Formula, Space group, Case, Theory, Remark, Result
Bi3SbS2Te4, P1, "neutral hydrogen at an interstitial site, 30-atom cell, from the pure elements", HSE06+D3(BJ), doubtful: it includes the strain energy of another functional's geometry, formation enthalpy 0.7 eV
baryte (BaSO4), -, -, SOGGA, -, calculated widest gap in the density of states around EF 6.104 eV; calculated occupied-unoccupied gap 6.104 eV
Co3NiP4, Pm, "Au substituting for Co (site 1 of 3), 1 in 12", PBEsol, -, D(E) averaged from about 0.4 eV below to about 0.4 eV above EF 0.564 states/eV per atom
magnesium zinc selenide MgZnSe2, Cm, -, MS1, -, mean atomic volume 25 Å³/atom
BaNi3Zn2, P6/mmm, "neutral Ni-on-Zn antisite, 36-atom cell", PBEsol, -, D(E) averaged from about 0.4 eV below to about 0.4 eV above EF 0.595 states/eV per atom
zirconium nickel antimonide Zr5NiSb3, P63/mcm, "cobalt replacing nickel, 1 in 4", HSE06, -, substitutional energy 0.9 eV
BaNi2P2O8, R-3, -, PBEsol, -, calculated band-gap energy 1.0 eV
VPdAu intermetallic, I4mm, "(100) surface, 11.0 Å film", r²SCAN+D3(BJ), -, D(E) averaged from about 0.2 eV below to about 0.2 eV above EF 0.899 states/eV per atom
Zr2CoNiPd2Ge3, Amm2, -, rSCAN, doubtful: it includes the strain energy of another functional's geometry, E_form -0.6 eV atom⁻¹
Rb3Na6SbAs2O12, I222, -, MACE-MPA-0 (machine-learned potential), -, E_form -1.8 eV atom⁻¹
TiCoPtAl intermetallic, I-4m2, -, PBEsol+DMFT, -, maximum PM-phase persistent d-shell moment 0.238 Bohr magnetons; max. instantaneous d moment 1.579 Bohr magnetons; quasiparticle mass renormalisation 1.301
yttrium indium gallium nitride YInGaN3, -, "slab cut parallel to the (100) plane, about 11 Å thick (on the ordered crystal's own axes), with As for the outermost N", r2SCAN, -, D(E) averaged from about 0.2 eV below to about 0.2 eV above EF 0.074 states/eV per atom
MoNiCu2, P4mm, "(110) surface, 5.5 Å film", HSE12s, doubtful: it includes the strain energy of another functional's geometry, specific surface energy 2.1 J m-2
Ti6CN5, P-3m1, "phosphorus replacing nitrogen (site 3 of 3), 1 in 20", HSE06, -, D(E) averaged from about 0.4 eV below to about 0.4 eV above EF 0.288 states/eV per atom
RuIr intermetallic, P-6m2, "(11-20) surface, 6.8 Å film", HSE06, -, work function φ 4.6 eV
indium gold antimonide InAu2Sb, R-3m, "(11-20) surface, 8.3 Å film", HSE06, -, work function φ 4.5 eV
scandium phosphide Sc3P2, Pnma, "(010) surface, 3.7 Å film", r2SCAN, -, D(E) averaged from about 0.2 eV below to about 0.2 eV above EF 1.534 states/eV per atom
Sn2HgBi2, P-1, "(100) surface, 4.4 Å film", SCAN+rVV10, doubtful: it includes the strain energy of another functional's geometry, specific surface energy 0.5 J m-2
Ti2IrCo intermetallic, R-3m, "platinum replacing cobalt, 1 in 8", r2SCAN, -, lattice constant a 4.333 Å; c lattice constant 10.62 Å; average distance from the dopant site to its 8 nearest neighbors 2.712 Å; change in cell volume per atom 1.004 %
ZrSe2, P63mc, "Sb substituting for Se (site 2 of 2), 1 in 16", r²SCAN+D3(BJ), -, lattice constant a 3.783 Å; c lattice constant 12.60 Å; average distance from the dopant site to its 3 nearest neighbors 2.946 Å; change in cell volume per atom 0.389 %
Ca3PdZn8, C2/m, "(100) surface, 8.7 Å film", HSE06, -, work function φ 3.5 eV
IrNiCuAl intermetallic, F-43m, "(110) surface, 6.2 Å film", PBEsol, -, D(E) averaged from about 0.2 eV below to about 0.2 eV above EF 0.958 states/eV per atom
TiCoAl, P63/mmc, -, HSE06, "doubtful: the average over energy may be far from the value at the Fermi level itself, and can even change the other way", D(E) averaged from about 0.4 eV below to about 0.4 eV above EF 0.189 states/eV per atom
zirconium titanium carbide Zr2Ti2C3, C2/m, "(001) surface, 5.3 Å film", PBEsol, -, work function φ 3.4 eV
Ca3InNSb2, Immm, "germanium replacing antimony, 1 in 10", HISS, -, D(E) averaged from about 0.4 eV below to about 0.4 eV above EF 0.205 states/eV per atom
Ta2CrFe2Ru intermetallic, C2/m, -, AM05, -, magnetic moment per atom 0.2 Bohr magnetons per atom
PdAu2Cu2Zn2 intermetallic, -, "slab cut parallel to the (001) plane, about 12 Å thick (on the ordered crystal's own axes), with In for the outermost Au", HSE06, -, D(E) averaged from about 0.2 eV below to about 0.2 eV above EF 0.284 states/eV per atom
Zr5P2Se4, C2/m, -, HISS, -, D(E) averaged from about 0.4 eV below to about 0.4 eV above EF 0.248 states/eV per atom
RbMgBi intermetallic, P4/nmm, -, LDA, doubtful: the gap is so narrow that the bands may be inverted, harmonic mean of the directional hole effective masses 0.391 m_0
AsP, P21/m, -, rVV10, -, D(E) averaged from about 0.4 eV below to about 0.4 eV above EF 0.177 states/eV per atom
V3W5 intermetallic, Im-3m, -, r2SCAN, -, mean atomic volume 15 Å³/atom
MnFe2CoNi2 intermetallic, P4/mmm, "(110) surface, 3.4 Å film", MACE-MPA-0 (machine-learned potential), -, specific surface energy 2.0 J m-2